Relaxed structures from a DFT study of As on Si's site next to O on C's site in SiC (P63mc); 4H polytype

They can include metastable forms, forms that only their symmetry keeps from distorting, and reference structures, such as a clean host or a free molecule. Many lattices were held, and may come from another functional. Learned potentials proposed many of the starting structures, and made any amorphous part.

A supercell with the defect (1 As, 47 C, 1 O and 47 Si atoms, charge +1), relaxed in r2SCAN:
96
Lattice="9.2337 5.3311 0 -9.2337 5.3311 0 0 5.3311 10.0772" pbc="T T T"
Si -4.636 2.677 0.001
Si 1.548 2.662 0.006
Si -6.115 5.326 0.014
Si 3.045 5.32 0.004
Si -3.084 5.365 0.001
Si -1.529 7.993 0.005
Si 1.564 7.964 0.016
As 0.021 10.654 0.058
C -1.537 2.625 1.844
C 6.19 5.351 1.84
C 1.543 2.661 1.893
C -6.135 5.325 1.899
C -3.068 5.329 1.89
C 0.003 5.318 1.887
C 3.08 5.321 1.894
C -4.606 7.999 1.882
C -1.531 7.996 1.889
C 1.554 7.978 1.903
C 4.619 7.993 1.889
C 0.07 10.623 2.004
Si 0.018 1.768 2.532
Si -4.605 4.439 2.523
Si -1.532 4.433 2.507
Si 1.54 4.438 2.533
Si 4.627 4.442 2.505
Si -6.145 7.104 2.522
Si -3.071 7.107 2.519
Si 0.009 7.098 2.525
Si 3.088 7.095 2.529
Si 6.155 7.109 2.515
Si -1.524 9.766 2.525
Si 1.591 9.742 2.563
C -1.538 4.433 4.409
C 1.532 4.446 4.435
C -6.154 7.109 4.415
C -3.077 7.108 4.409
C 0 7.106 4.423
C 3.084 7.102 4.419
C 6.16 7.109 4.405
C -4.608 9.777 4.4
C -1.542 9.779 4.409
C 1.558 9.758 4.444
C 4.617 9.77 4.411
C 0.002 12.44 4.418
Si -3.087 5.327 5.014
Si 3.082 5.331 5.039
Si -7.693 7.997 5.044
Si -4.616 8 5.031
Si -1.543 8.006 5.019
Si 1.547 7.988 5.049
Si 4.618 7.997 5.035
Si 7.697 7.992 5.038
Si -3.079 10.669 5.033
Si 0.007 10.659 5.035
Si 3.082 10.662 5.045
Si -0.013 5.336 5.055
C -4.626 8.005 6.923
C -1.556 8.026 6.91
C 1.537 7.993 6.934
C 4.613 8.004 6.925
C -6.162 10.664 6.927
C -3.088 10.678 6.918
C -0.008 10.662 6.924
C 3.065 10.667 6.926
C 6.125 10.663 6.907
C -1.542 13.33 6.926
C 1.532 13.332 6.93
C -0.047 5.356 6.999
Si -1.628 6.272 7.47
Si -3.103 8.914 7.547
Si -0.002 8.886 7.539
Si 6.154 8.888 7.538
Si 4.583 11.562 7.549
Si 1.542 6.226 7.567
Si -6.165 8.891 7.559
Si 3.073 8.892 7.555
Si -4.623 11.563 7.556
Si -1.546 11.553 7.553
Si 1.526 11.55 7.557
Si -0.006 14.21 7.566
O -2.097 6.542 9.169
C -0.024 8.836 9.435
C -3.116 8.941 9.448
C 6.187 8.933 9.434
C -1.54 11.554 9.449
C 1.63 6.224 9.459
C -6.159 8.887 9.455
C 3.075 8.886 9.451
C 1.52 11.521 9.453
C -4.6 11.581 9.451
C 4.549 11.558 9.451
C 0.043 14.139 9.46
Si -1.605 8.069 10.046
Si 6.059 10.685 10.045
Si 4.62 8.015 10.072
Si -0.013 10.65 10.075

A supercell with the defect (1 As, 47 C, 1 O and 47 Si atoms, charge +1), relaxed in HSE06:
96
Lattice="9.2337 5.3311 0 -9.2337 5.3311 0 0 5.3311 10.0772" pbc="T T T"
Si -4.636 2.677 0
Si 1.548 2.661 0.006
Si -6.115 5.326 0.013
Si 3.045 5.32 0.004
Si -3.083 5.366 0.001
Si -1.529 7.993 0.004
Si 1.564 7.964 0.015
As 0.023 10.653 0.057
C -1.537 2.624 1.844
C 6.191 5.351 1.84
C 1.543 2.661 1.893
C -6.135 5.325 1.899
C -3.068 5.329 1.89
C 0.003 5.318 1.887
C 3.081 5.321 1.894
C -4.605 7.999 1.882
C -1.531 7.996 1.89
C 1.554 7.978 1.903
C 4.619 7.993 1.889
C 0.071 10.623 2.001
Si 0.017 1.767 2.531
Si -4.604 4.439 2.523
Si -1.532 4.432 2.507
Si 1.54 4.437 2.533
Si 4.627 4.442 2.504
Si -6.145 7.105 2.522
Si -3.071 7.107 2.518
Si 0.009 7.098 2.525
Si 3.088 7.095 2.529
Si 6.155 7.109 2.516
Si -1.523 9.766 2.524
Si 1.591 9.742 2.563
C -1.538 4.433 4.409
C 1.532 4.446 4.435
C -6.154 7.109 4.415
C -3.077 7.107 4.409
C 0 7.106 4.423
C 3.084 7.102 4.419
C 6.16 7.109 4.405
C -4.608 9.777 4.4
C -1.542 9.779 4.409
C 1.558 9.758 4.444
C 4.616 9.769 4.411
C 0.002 12.439 4.417
Si -3.087 5.327 5.014
Si 3.082 5.331 5.039
Si -7.694 7.997 5.043
Si -4.616 8 5.03
Si -1.543 8.006 5.018
Si 1.547 7.988 5.049
Si 4.618 7.996 5.035
Si 7.697 7.992 5.038
Si -3.079 10.669 5.033
Si 0.007 10.658 5.034
Si 3.082 10.662 5.044
Si -0.014 5.336 5.056
C -4.626 8.005 6.923
C -1.556 8.026 6.91
C 1.537 7.993 6.935
C 4.613 8.004 6.925
C -6.162 10.664 6.928
C -3.089 10.678 6.918
C -0.008 10.662 6.924
C 3.065 10.667 6.926
C 6.125 10.663 6.907
C -1.541 13.33 6.926
C 1.531 13.332 6.93
C -0.048 5.356 7.001
Si -1.628 6.272 7.471
Si -3.103 8.914 7.547
Si -0.002 8.887 7.539
Si 6.153 8.888 7.538
Si 4.584 11.562 7.549
Si 1.542 6.226 7.567
Si -6.165 8.891 7.559
Si 3.073 8.892 7.555
Si -4.623 11.563 7.556
Si -1.546 11.553 7.553
Si 1.526 11.551 7.557
Si -0.007 14.21 7.566
O -2.098 6.543 9.169
C -0.024 8.836 9.435
C -3.116 8.941 9.448
C 6.188 8.933 9.434
C -1.539 11.554 9.449
C 1.627 6.222 9.46
C -6.159 8.887 9.455
C 3.076 8.886 9.451
C 1.52 11.521 9.453
C -4.6 11.582 9.451
C 4.549 11.559 9.45
C 0.043 14.141 9.461
Si -1.606 8.067 10.045
Si 6.061 10.687 10.044
Si 4.621 8.015 10.072
Si -0.013 10.649 10.074

A supercell with the defect (1 As, 47 C, 1 O and 47 Si atoms, charge +1), relaxed in PBEsol:
96
Lattice="9.2337 5.3311 0 -9.2337 5.3311 0 0 5.3311 10.0772" pbc="T T T"
Si -4.634 2.676 0.001
Si 1.549 2.663 0.005
Si -6.118 5.326 0.013
Si 3.044 5.32 0.005
Si -3.084 5.366 0.002
Si -1.53 7.992 0.004
Si 1.563 7.966 0.016
As 0.004 10.663 0.054
C -1.536 2.624 1.846
C 6.191 5.35 1.842
C 1.543 2.661 1.893
C -6.136 5.326 1.899
C -3.068 5.328 1.891
C 0.003 5.318 1.887
C 3.081 5.321 1.895
C -4.605 7.999 1.882
C -1.531 7.995 1.89
C 1.554 7.978 1.903
C 4.619 7.993 1.889
C 0.069 10.624 2.003
Si 0.018 1.768 2.533
Si -4.605 4.438 2.523
Si -1.531 4.431 2.508
Si 1.541 4.437 2.534
Si 4.629 4.442 2.505
Si -6.145 7.105 2.522
Si -3.071 7.106 2.519
Si 0.009 7.097 2.525
Si 3.088 7.095 2.529
Si 6.155 7.109 2.517
Si -1.524 9.766 2.525
Si 1.592 9.742 2.562
C -1.537 4.432 4.408
C 1.532 4.446 4.435
C -6.154 7.109 4.415
C -3.077 7.107 4.409
C 0.001 7.106 4.423
C 3.084 7.101 4.419
C 6.16 7.109 4.406
C -4.607 9.777 4.4
C -1.541 9.78 4.41
C 1.558 9.758 4.444
C 4.616 9.769 4.41
C 0.003 12.439 4.418
Si -3.086 5.326 5.013
Si 3.083 5.33 5.039
Si -7.693 7.996 5.044
Si -4.615 8 5.031
Si -1.542 8.007 5.018
Si 1.548 7.988 5.049
Si 4.618 7.996 5.036
Si 7.697 7.992 5.039
Si -3.078 10.669 5.034
Si 0.008 10.658 5.034
Si 3.083 10.662 5.045
Si -0.013 5.335 5.056
C -4.625 8.004 6.923
C -1.554 8.028 6.909
C 1.537 7.993 6.934
C 4.612 8.004 6.925
C -6.162 10.663 6.927
C -3.089 10.677 6.919
C -0.008 10.663 6.924
C 3.065 10.667 6.927
C 6.124 10.66 6.906
C -1.541 13.329 6.926
C 1.532 13.332 6.931
C -0.046 5.355 6.998
Si -1.625 6.27 7.463
Si -3.102 8.913 7.548
Si -0.001 8.887 7.539
Si 6.153 8.886 7.537
Si 1.542 6.226 7.565
Si -6.164 8.89 7.559
Si 3.073 8.893 7.554
Si -4.624 11.563 7.556
Si -1.546 11.552 7.553
Si 1.527 11.551 7.557
Si 4.586 11.562 7.55
Si -0.007 14.21 7.566
O -2.099 6.544 9.163
C -0.021 8.838 9.435
C -3.116 8.942 9.449
C 3.076 8.887 9.45
C 6.188 8.93 9.434
C -1.539 11.554 9.449
C 1.622 6.224 9.458
C -6.16 8.888 9.455
C 1.517 11.523 9.453
C -4.603 11.582 9.451
C 4.549 11.558 9.451
C 0.039 14.145 9.459
Si -1.601 8.07 10.048
Si 6.061 10.682 10.047
Si 4.621 8.016 10.072
Si -0.014 10.649 10.075

A supercell with the defect (1 As, 47 C, 1 O and 47 Si atoms, charge +1), relaxed in RPBE:
96
Lattice="9.2337 5.3311 0 -9.2337 5.3311 0 0 5.3311 10.0772" pbc="T T T"
Si -4.635 2.677 0.001
Si 1.549 2.664 0.005
Si -6.117 5.326 0.013
Si 3.043 5.32 0.005
Si -3.084 5.367 0.002
Si -1.53 7.991 0.004
Si 1.563 7.966 0.016
As 0.003 10.664 0.055
C -1.536 2.625 1.847
C 6.191 5.35 1.843
C 1.543 2.661 1.893
C -6.136 5.326 1.899
C -3.068 5.328 1.891
C 0.003 5.318 1.887
C 3.081 5.321 1.895
C -4.605 7.999 1.882
C -1.531 7.995 1.89
C 1.554 7.978 1.903
C 4.62 7.993 1.889
C 0.068 10.624 2.009
Si 0.018 1.769 2.534
Si -4.605 4.438 2.523
Si -1.531 4.431 2.508
Si 1.541 4.437 2.534
Si 4.629 4.442 2.505
Si -6.145 7.105 2.522
Si -3.071 7.106 2.519
Si 0.009 7.097 2.525
Si 3.088 7.095 2.529
Si 6.155 7.109 2.517
Si -1.524 9.766 2.527
Si 1.592 9.742 2.563
C -1.537 4.432 4.408
C 1.532 4.446 4.435
C -6.154 7.109 4.415
C -3.077 7.107 4.409
C 0.001 7.106 4.422
C 3.084 7.101 4.419
C 6.16 7.109 4.406
C -4.608 9.777 4.4
C -1.542 9.78 4.41
C 1.558 9.758 4.445
C 4.616 9.769 4.41
C 0.003 12.44 4.419
Si -3.087 5.326 5.012
Si 3.083 5.33 5.038
Si -7.692 7.997 5.044
Si -4.616 8 5.031
Si -1.542 8.007 5.017
Si 1.548 7.988 5.049
Si 4.618 7.996 5.036
Si 7.697 7.992 5.038
Si -3.079 10.669 5.034
Si 0.008 10.659 5.034
Si 3.083 10.662 5.045
Si -0.012 5.335 5.055
C -4.624 8.004 6.923
C -1.554 8.028 6.908
C 1.537 7.993 6.934
C 4.612 8.004 6.925
C -6.161 10.663 6.927
C -3.089 10.678 6.919
C -0.008 10.663 6.924
C 3.065 10.667 6.927
C 6.123 10.66 6.904
C -1.542 13.329 6.926
C 1.532 13.332 6.93
C -0.045 5.354 6.997
Si -1.624 6.27 7.459
Si -3.102 8.913 7.548
Si -0.001 8.887 7.539
Si 6.153 8.886 7.537
Si 4.585 11.561 7.55
Si 1.542 6.226 7.565
Si -6.164 8.89 7.559
Si 3.073 8.893 7.555
Si -4.624 11.563 7.556
Si -1.546 11.552 7.553
Si 1.527 11.551 7.558
Si -0.006 14.209 7.565
O -2.097 6.542 9.164
C -0.021 8.838 9.435
C -3.117 8.943 9.449
C 3.076 8.887 9.45
C 6.187 8.929 9.434
C -1.54 11.553 9.449
C 1.627 6.226 9.456
C -6.16 8.888 9.454
C 1.518 11.523 9.452
C -4.603 11.582 9.451
C 4.547 11.558 9.451
C 0.039 14.14 9.457
Si 6.058 10.68 10.049
Si 4.621 8.016 10.072
Si -1.601 8.073 10.05
Si -0.014 10.649 10.075
